According to WC, Ca$_{2}$LaGeP in P4mm, No. 99 has a DOS within ~0.2 eV of E$_{F}$ of 0.325 states/eV per atom. According to PBEsol, LaYCo$_{4}$Au$_{4}$As$_{4}$ in Pm, No. 6 (-1% uniaxial strain parallel to [100]) has an a-axis length of 7.426 Å, a length of lattice vector b of 3.765 Å, a lattice parameter c of 8.403 Å, a ρ$_{calc}$ of 11.02 g/cc, a mean nearest-neighbor separation of 2.494 Å and a shortest center-to-vertex distance in the La coordination polyhedron of 2.999 Å. According to SevenNet-l3i5 (machine-learned potential), GaIn$_{3}$Sb$_{4}$ in Amm2, No. 38 (+1.2% uniaxial strain parallel to [010]) has a volume per atom of 35.2 A^3/atom. At the vdW-DF level, C15 YIr2 in Fd-3m (-1.5% biaxial strain in the (001) plane) shows a DOS within ~0.2 eV of E$_{F}$ of 0.559 states/eV per atom. At the r2SCAN level, NbTaS$_{2}$Se$_{2}$ in P3m1, No. 156 shows a DOS within ~0.2 eV of E$_{F}$ of 0.798 states/eV per atom. According to SevenNet-l3i5 (machine-learned potential), VNbC$_{2}$ in P$\bar{6}$m2, No. 187 has a Hill-averaged shear modulus G$_{H}$ of 68.03 GPa, a Young's modulus (Voigt–Reuss–Hill average) of 186.8 GPa, a C11 of 367.1 GPa, a C12 of 329.4 GPa, a C13 of 37.63 GPa and a C33 of 657.2 GPa. According to HSE06, rock-salt nickel(II) oxide (remark: not the ground state) has a magnetic moment per atom of 1.00 μB/atom. According to PBE, TaNb3O8 in C2/m (+2% uniaxial strain along [100], other dimensions held) has a mean nearest-neighbor separation of 2.048 Å, a shortest center-to-vertex distance in the O coordination polyhedron of 2.036 Å and a maximum first-shell bond length around oxygen of 2.101 Å.